First-principles data

Formula; System; Theory; Remark; Isotropic hyperfine constant a_iso of lutetium-175 [MHz]; Anisotropic ¹⁷⁵Lu hyperfine constant b (A∥ = a + 2b) [MHz]
monoclinic HfO2; W_Hf–Lu_Hf, charge 0, spin 1/2, about C1 symmetry, nucleus: Lu with 7 O at 2.14 to 2.33 Å, part of the defect, 3.3 Å from the atom with the most spin; r2SCAN on HSE06 geometries; the isotropic part lacks core polarization; 30.3; 1.38